DFT results

compound & space group & functional & remark & energy of mixing from MgCdSeTe and MgCdSeS in the Cc structure [meV/atom] \\
\hline
Mg$_2$Cd$_2$Se$_2$TeS & No. 1 & DFT (LDA) & doubtful: it includes the strain energy of another functional's geometry & 12.51 \\